BaHfTe3 (Pnma) / r2SCAN+rVV10 / shear modulus 22.3 GPa / Young's modulus 56.2 GPa / Poisson ratio 0.26 / density 6.98 g/cm³ / hydrostatic bulk modulus 38.6 GPa / universal anisotropy index 0.95